First-principles data

When a Ga atom (bonded to 4 O; 3.74 Å from the defect) at an O vacancy holding two H (charge 0; as two H on metals; the missing O was bonded to 3 In and 1 Zn; nearest metals In at 1.8 Å, Zn at 2.0 Å, In at 2.2 Å, In at 2.6 Å and Ga at 3.5 Å) in amorphous InGaZnO4 is calculated with r2SCAN (remark: such values missed their lab check; a learned potential made the glass; includes a lasting rearrangement of the glass), the NQCC C_Q for Ga-71 is -25.3 MHz and the quadrupolar asymmetry is 0.79. We ran LAK on r²SCAN geometries on a Ga atom (bonded to 5 O at 1.83 to 2.16 Å) in amorphous Ga2O3 (defect-free, quenched sample 4) (remark: such values missed their lab check; a learned potential made the glass) and found that its NQCC C_Q for Ga-71 is -20.8 MHz. When a Ga atom (bonded to 4 O at 1.82 to 1.87 Å) (the lower in coupling of 2 such) in amorphous In-Ga-O with In:Ga = 1:5 (defect-free, quenched sample 2) is calculated with r²SCAN with semicore states (remark: such values missed their lab check; a learned potential made the glass), the NQCC C_Q for Ga-71 is 14.0 MHz.